Computed values

cubic NiCd [No. 227] by r²SCAN -> magnetic moment 0.23 μB/atom
gamma-MoC [P-6m2], wavelength: 1240, thickness: 10 by r²SCAN -> least plasma energy over polarisations 3.76 eV, ratio of the second-greatest to the greatest of the three principal plasma energies 1, reflectance at 1240 nm 38 %, plasmonic quality −ε1/ε2 at 1240 nm 0.00, lightness L* 76, redness a* 1
cubic SnIrTe [No. 198] by r2SCAN+rVV10 -> bulk modulus 128 GPa
Cu4Pt3O8 [R-3m], temperature: 600, bands: hse06, carriers: holes, doping: 19 by r2SCAN's bands fitted to HSE06's (with spin-orbit coupling) -> band gap of the bands used, in HSE06 with spin-orbit coupling 1.44 eV